First-principles data

PET-OMat-S (machine-learned potential) gives AgCd2InSe4 (Cm) a cell volume per atom of 29.5 Å^3/atom.